Computed values

According to r2SCAN, a Ga atom (bonded to 5 O at 1.85 to 2.05 Å) in gallium zinc oxide (amorphous, 1 Ga per 1 Zn) (defect-free, melt-quenched sample 8) (remark: such values missed their lab check; a learned potential made the glass) has a ⁷¹Ga QCC (C_Q) of 9.5 MHz and an EFG tensor asymmetry of 0.10.

At the r2SCAN on r2SCAN+rVV10 geometries level, a C atom (in C3H7AlO; bonded to 3 H and C; one of 2 alike) of the adsorbed product of the step O-H* + O-AlMe(OiPr)* → (O)2Al(OiPr)* + CH4 (earlier: AlMe2(OiPr) monomer binds at O-H and loses Me as CH4) on hydroxylated (0001) surface of α-Al2O3 with a bridging OH density of 15.3 nm⁻² (θ = 0.73 nm⁻²) (remark: the product may have lower forms) shows a ground-state QTAIM charge of C of -0.01 e.

According to HSE06 on r2SCAN geometries, an O atom (bonded to 2 In and 1 Zn; 1.77 Å from the defect) at interstitial H (charge -1; as a hydroxyl; nearest metals In at 2.6 Å, In at 2.8 Å, In at 2.8 Å, In at 2.8 Å and In at 3.2 Å) in indium zinc oxide (amorphous, 2 In per 1 Zn) (remark: such values missed their lab check; a learned potential made the glass; it may ionize in a larger cell; metals trap two of the electrons, and in HSE06 such forms are almost never as stable as charge +1; includes a lasting rearrangement of the glass) has an oxygen-17 quadrupolar coupling C_Q of -3.86 MHz.

At the ωB97M-V/C-PCM//B3LYP-D4 level, the aqueous oxidation of the Si-Si bond of SiF3-SiH2PH2 (a cluster model of phosphorus-doped silicon) by HO2⁻ (with 3 extra water molecules treated explicitly, 1 mol L⁻¹ etchant, oxidation via a multistep mechanism) (remark: this method missed its lab check) shows a free energy of activation ΔG_act (25 °C, max. rise from reactants or any prior minimum) of 39.2 kJ mol⁻¹ and a decadic logarithm of the Eyring–Polanyi rate per bond in s⁻¹ at 25 °C with etchant at 1 mol dm⁻³ of 5.9.

At the HSE06 level, the complex formed by an Al substitutional on Si and an Y substitutional on Zr (Al_Si–Y_Zr) in ZrSiO4 (I4_1/amd) (charge -1, spin 1/2, about Cs symmetry, nucleus: O with 1 Al at 1.80 Å, 1 Zr at 2.28 Å and 1 Y at 2.30 Å, with the most spin) shows a site-projected net spin of p character (PAW sphere) of 0.683 electrons.

According to r2SCAN ΔSCF on r2SCAN+rVV10 geometries, a C atom (bonded to F and 2 C, and to Ga of the surface; one of 2 alike) of intact adsorbed hexafluorobutadiene on clean GaN(10-10) surface (θ = 1.01 nm⁻²) (remark: its lab check passed, but had no case like this) has a binding energy E_b of the carbon 1s level with respect to the vacuum level of the surface without adsorbates (calibrated to one measured line) of 290.92 eV.

According to r2SCAN, a Ga atom (bonded to 4 O at 1.83 to 1.93 Å) (the lower in coupling of 2 such) in amorphous In-Ga-Zn-O (In:Ga:Zn = 2:3:1) (defect-free, melt-quenched sample 4) (remark: such values missed their lab check; a learned potential made the glass; the sign means little, as η is near 1) has a ⁷¹Ga QCC (C_Q) of 14.8 MHz and an EFG tensor asymmetry of 0.99.

According to transition-state theory on r2SCAN+rVV10, the reaction Si-O + CH3OH → Si-OCH3 + H-O of one molecule with one Si-O bond in amorphous SiOCN (hydrogen content 11 at.%, cell composition Si40O40N18C10H14) (attack at the Si of one SiO3C1 unit, 1.6 Å bond taken as typical, leaving O shared by 2 Si with a bridging angle of 120°) (remark: not checked against measurements; the glass is a bond-switching model; may be several orders of magnitude too high; rough, as the saddle's unstable mode wasn't resolved; the attacked bond doesn't fully break; a higher saddle may lie on the way; no tunnelling or back reaction) has a log₁₀ k (k in s⁻¹, from the reactant complex, 25 °C) of -39.0 and a log10 of the number of reactions per bond per second at 25 °C when equilibrated with the gas at 1 bar of -39.0.

At the r2SCAN + T-matrix and Boltzmann transport level, a La substitutional on In (La_In) in cubic In2O3 (C2 site of the In sublattice, net charge +2, 1x10^20 defects per cm^3, ignoring scattering by free electrons and holes) (remark: this method missed its lab check on dopants that give free carriers; the defect's scattering is probably a little low; rough, as an atom is too loosely held to be harmonic) shows a phonon thermal conductivity at 300 K with mean free paths limited to 20 nm by boundary scattering of 2.97 W/m·K, a phonon thermal conductivity at 300 K with mean free paths limited to 100 nm by boundary scattering of 4.03 W/m·K and a phonon thermal conductivity at 300 K with mean free paths limited to 1000 nm by boundary scattering of 5.60 W/m·K.

At the HSE06 level, substitutional Ta on the Se site in freestanding 2H-WSe2 monolayer (remark: such values missed their lab check) shows a (0/+1) charge transition level above the VBM of 1.12 eV, a (0/+1) charge transition level below the CBM of 0.96 eV, an absolute (+1/0) transition level (vacuum level = 0) of -4.36 eV, a (-1/0) charge transition level above the VBM of 1.92 eV, a (-1/0) charge transition level below the CBM of 0.16 eV and an absolute (0/-1) transition level (vacuum level = 0) of -3.55 eV.

At the r2SCAN level, amorphous Si3N4 with one added Au atom (for q = 0, averaged over cells with only the lowest-energy site of each counted) (remark: this method missed its lab check; a learned potential made the glass; the guest binds to a flaw of the glass in some cells) shows a shortest Au–X distance (X = any atom) of 2.21 angstrom.

According to r2SCAN, an In atom (with a share of the trapped electrons; neighbours O at 2.09, 2.11, 2.25 and 2.33 Å; nearest metal Ga at 2.63 Å; 2.56 Å from the defect) at interstitial H (charge -1; as a hydroxyl; nearest metals Ga at 2.4 Å, In at 2.6 Å, Ga at 2.6 Å, Ga at 2.9 Å and In at 3.2 Å) in indium gallium oxide (amorphous, 1 In per 5 Ga) (remark: such values missed their lab check, which had only other elements; a learned potential made the glass; metals trap two of the electrons, and in HSE06 such forms are almost never as stable as charge +1; includes a lasting rearrangement of the glass) has an indium-115 quadrupolar coupling C_Q of 441 MHz and an EFG tensor asymmetry of 0.17.

According to r2SCAN, an O atom (bonded to 2 In and 2 Zn; 3.24 Å from the defect) at an O vacancy (charge +2; the missing O was bonded to 1 In and 3 Zn; nearest metals Zn at 2.0 Å, Zn at 2.2 Å, Zn at 2.5 Å, In at 2.6 Å and In at 3.3 Å) in amorphous In-Zn oxide (In:Zn = 1:5) (remark: not checked against measurements; a learned potential made the glass; without the cell's charged background, about 0.2 eV higher per unit of positive charge; with the core hole its sign may differ) has an initial-state O 1s core-level binding energy shift relative to the O average in the defect-free film of 0.19 eV and a defect-induced initial-state shift in the O 1s binding energy of the same atom of 0.15 eV.

At the r2SCAN on r2SCAN+rVV10 geometries level, a W atom (bonded to O and 4 Cl, and to 2 Rh of the surface) of intact adsorbed WOCl4 on pristine Rh(111) (θ = 1.01 nm⁻²) (remark: partly dissociated, with a bond stretched by over 18%; at best metastable, as a reacted form is lower) shows a ground-state QTAIM charge of W of 2.06 e, a Bader charge on W in the core-hole state, including the charge of the hole of 1.63 e and an increase in the adsorbate's Bader electron population with the core hole (an overestimate of the charge transfer) of 1.18.

According to HSE06 (partly with r2SCAN force constants) + T-matrix and Boltzmann transport, a Pd substitutional on Zn (Pd_Zn) in wurtzite ZnO (defect conc. 1E20/cm3, q = +1, 3 unpaired e⁻, excl. free-carrier scattering) (remark: the same calculation in r2SCAN missed its lab check on dopants that give free carriers; leaves out scattering by the defect's spin or reorientation; the longest shear waves are probably too slow) has an average mass-only phonon-defect scattering rate at 0.5 THz of 0.0044 ns⁻¹ and an average mass-only phonon-defect scattering rate at 1 THz of 0.072 ns⁻¹.

According to HISS, near-interfacial H_i defect in an a-La2O3/a-HfO2 stack (depth of 3.8 Å in amorphous HfO2 from interface 1, 1 O neighbor(s) in charge state +1, 2 Hf and 2 La neighbor(s) in charge state -1) (remark: one site in one model; a metastable level in HSE06; its depth differs with its charge; the same calculation in HSE06 missed its lab check) has a 0/-1 trap level above the valence band edge of amorphous La2O3 of 1.44 eV.